Q: What does HSE give for Al2SSe (No. 187)?
A: The computed E_g is 1.83 eV.

Q: What does HSE give for Cs2KScV2O8 (No. 156)?
A: The computed E_g is 4.57 eV.